First-principles data

Q: What does harmonic transition-state theory on optB88-vdW//rev-vdW-DF2 give for HCOOH(a) → HCOO(a) + H(a) on the Mo(321) surface with a preadsorbed fluorine density of 10.8 atoms/nm² (supercell area of 1.11 nm²) (remark: the same calculation in rev-vdW-DF2 missed its lab check on clean surfaces' barriers; any barrier to entering the layer is left out)?
A: The log10 of the reactive sticking probability at 300 °C, assuming no blocking by the layer is -3.3.

Task: estimate the harmonic transition-state theory on optB88-vdW//rev-vdW-DF2 result for Ru(dmpd)2* → Ru(CH$_3$C(CH)CHC(CH$_2$)CH$_3$)(dmpd)* + H* on Ru(10$\bar{1}$5) with 5.9 CO nm⁻² preadsorbed (1.69 nm² cell, dmpd: 2,4-dimethylpentadienyl) (remark: the same calculation in rev-vdW-DF2 missed its lab check on clean surfaces' barriers; any barrier to entering the layer is left out; may be too fast, as any rise to the separated fragments isn't counted).
Answer: log10 of the reactive sticking probability at 300 °C, assuming no blocking by the layer 0.0

Task: estimate the harmonic transition-state theory on rev-vdW-DF2 result for the reaction CH3OH* → CH3O* + H* on Rh(211) precovered with 1.7 hfac per nm² (1.78 nm² cell, hfac: hexafluoroacetylacetonate) (remark: this method missed its lab check on clean surfaces' barriers; the layer has a lower arrangement that the search missed; the search may have missed a lower arrangement of the layer; any barrier to entering the layer is left out).
Answer: log10 of the reactive sticking probability at 300 °C, assuming no blocking by the layer -0.8

Task: estimate the harmonic transition-state theory on optB88-vdW//rev-vdW-DF2 result for the loss of one H atom from adsorbed CH$_3$CH$_2$OH to the Ir(111) surface, leaving CH$_2$CH$_2$OH* and H*, at a CH$_2$CHCH$_2$ precoverage of 2.9 per nm² (supercell area of 1.03 nm²) (remark: the same calculation in rev-vdW-DF2 missed its lab check on clean surfaces' barriers; any barrier to entering the layer is left out).
Answer: log10 of the reactive sticking probability at 300 °C, assuming no blocking by the layer -7.9